First-principles data

Formula	System	Theory	Remark	Result
beta-gallium(III) oxide	Fe-for-Ga substitution adjacent to a H interstitial (Fe_{Ga}–H_{i}), charge +1, spin 5/2, on the Ga site with 6 O at a mean 2.00 Å, about Cs symmetry, nucleus: O with 2 Ga at 1.84 to 1.96 Å and 1 Fe at 1.92 Å, 1.92 Å from the atom with the most spin, mean of 2 alike	hybrid DFT (HSE06)	-	site-projected net spin of p character (PAW sphere) 0.124 electrons
α-quartz SiO2(10-10) with 7.6 vicinal silanols per nm²	band of the Si-O stretch of OH bonded to Si (mixed with the motion of the slab's own bonds; the lower in wavenumber of 2 such; 5 modes per cell), A_cell = 1.3 nm²	r²SCAN+rVV10	not checked against measurements	surface-normal component of the infrared intensity per cell 26 km/mol